Simulation summary

- KLi3GeO4 [P-1], under biaxial strain of -0.5% in the (001) plane: PBE0@PBE theoretical bandgap 6.2 eV
- HfTa2C3 [P-3m1]: LDA (VWN) electronic density of states near the Fermi level (within about 0.2 eV) 0.284 states/eV per atom
- Y2TaNbO8 [C222], under an applied pressure of 6 GPa: GLLB-SC theoretical bandgap 4.6 eV
- La7Pt3 [P63mc]: MACE-MPA-0 (machine-learned potential) ΔEf -0.8 eV per atom
- CdPbSSe [R3m], +1.6% biaxial strain in the (0001) plane, other dimensions held: PBE theoretical bandgap 0.7 eV
- Ge4SSe2Te [Pm], -1% uniaxial strain along [100]: rev-vdW-DF2 lattice parameter a 4.418 angstrom, b lattice parameter 3.935 angstrom, c 11.13 angstrom, mass density 5.217 g/cc, average distance from each atom to its closest neighbor 2.555 angstrom, distance from sulfur to the closest atom in its first coordination shell 2.405 angstrom
- Ga5Te3S2 [I4/mmm]: PBE+D3(BJ) lattice parameter a 3.967 angstrom, c 28.35 angstrom, mass density 5.923 g/cc, average distance from each atom to its closest neighbor 2.652 angstrom, distance from tellurium to the closest atom in its first coordination shell 2.805 angstrom, longest Te bond length in the first coordination shell 2.849 angstrom
- In2GaN3 [Pm]: PET-OMat-S (machine-learned potential) ΔEf -0.1 eV per atom
- hafnium monosulfide [Fm-3m]: PBE mass density 10.19 g/cc, average distance from each atom to its closest neighbor 2.579 angstrom, lattice parameter a 5.158 angstrom, minimum distance from Hf to any other atom 2.579 angstrom
- ZrMoN2 [P-6m2], under an applied pressure of 2.5 GPa: PET-OMat-S (machine-learned potential) volume 11 Å³ per atom
- BiSb3S6, 2D slab: LDA theoretical Eg^dir 1.001 eV
- LiMn2Te4 [Fd-3m], spins ferromagnetic: PBE magnetic moment 1.0 Bohr magnetons per atom